compound, symmetry, theory, bulk modulus B [GPa]
GaInZn, P4/nmm, r²SCAN, 55
Zn₃PdY₃Si₂, P6̄2m, PBEsol, 95
Ba2VO4, I4/mmm, HSE03, 99
Nb2Ti3Ir, R-3m, PBEsol, 180
BAl₃P₂As₂, Pmm2, PBEsol, 90
Ag₂Ba₂AsP, P6̄m2, HSE06, 51
In₆AsP₂Sb₃, C2/m, r²SCAN, 65
NbMg₅O₆, C2/m, MACE-MPA-0 (machine-learned potential), 178
AgNaF₂, R3̄m, PBEsol, 39
PbSn₂Au₃, R32, PET-OMat-S (machine-learned potential), 67
Li₂Sc₂Sr₃O₅Se₂, I4/mmm, MACE-MPA-0 (machine-learned potential), 73
Ti₂MoHfSi₄, Pm, PBEsol, 171